We ran GGA-PBEsol on W3NbSi8 (P4/mmm) and found that its bulk modulus B is 220 GPa.